Calculated properties

hydrogen-covered AlN(000-1), reaction SiH4(g) + H* → SiH3* + H2(g) (exchange with a surface group; the molecule's H atom bonds to the surface group's H atom, and the rest of the molecule stays on the surface) at a surface N atom, H on three top atoms in four, 1.00 nm² cell by r²SCAN+rVV10 → transition-state interatomic distance of the H–H bond made in the reaction 0.96 Å, transition-state interatomic distance of the Si–H bond broken in the reaction 1.95 Å, transition-state interatomic distance of the N–H bond broken in the reaction 1.40 Å, lower bound on the imaginary frequency of the transition state 868 cm⁻¹
Si(001)-2x1:H containing one Ge atom in the subsurface position right below the reaction site, reaction H* + H* → H2(g) (recombinative desorption) at neighbouring atoms of two dimers in one row (Si-H and Si-H), 2.36 nm² cell by r²SCAN+rVV10 → transition-state interatomic distance of the H–H bond made in the reaction 0.79 Å, TS bond length of the shorter of the two Si–H bonds that are cleaved 2.31 Å, transition-state interatomic distance of the Si–H bond broken in the reaction, larger of two values 2.31 Å, lower bound on the imaginary frequency of the transition state 304 cm⁻¹